Computed values

Within r2SCAN, Ti4SiN2 (Cmcm, no. 63) is found to have a magnetization M of 0.00 μ_B/atom. SnK2Se3 (P21/c, no. 14) was studied in r2SCAN, where its magnetization M equals 0.00 μ_B/atom. Within r²SCAN+rVV10, Zn2CdMgS4 (I-4, no. 82) is found to have a magnetization M of 0.00 μ_B/atom. Within r2SCAN, La4AuSi5O18 (P1) (remark: the magnetic order is undecided) is found to have a magnetization M of 0.04 μ_B/atom. K2GeSe3 (P-1, no. 2) was studied in HSE06+D3, where its magnetization M equals 0.00 μ_B/atom. Within r2SCAN, ZnCuBa2 (P63/mmc, no. 194) is found to have a magnetization M of 0.00 μ_B/atom. Sr4V4O11 (Pm) was studied in r2SCAN, where its magnetization M equals 0.00 μ_B/atom. Within r²SCAN+rVV10, BiSbSeBr (R-3m, no. 166) is found to have a magnetization M of 0.00 μ_B/atom. TeSeO4 (Ima2, no. 46) was studied in HSE06, where its magnetization M equals 0.00 μ_B/atom. Within r2SCAN, Hf3Al2N (P4132) (remark: the magnetic order is undecided) is found to have a magnetization M of 0.07 μ_B/atom. Within r²SCAN+rVV10, AgTe2 (C2/m, no. 12) is found to have a magnetization M of 0.00 μ_B/atom. Ni31Fe (I4/mmm, no. 139) was studied in r2SCAN, where its magnetization M equals 0.79 μ_B/atom. Within r2SCAN, IrTiZr (Pnma, no. 62) is found to have a magnetization M of 0.00 μ_B/atom. Al3Ru2Ni (Cmmm, no. 65) was studied in r2SCAN, where its magnetization M equals 0.00 μ_B/atom. Within r²SCAN+rVV10, In11Sr3 (Immm, no. 71) is found to have a magnetization M of 0.00 μ_B/atom. Within HSE06+D3, SbSO4F3 (P212121, no. 19) is found to have a magnetization M of 0.00 μ_B/atom.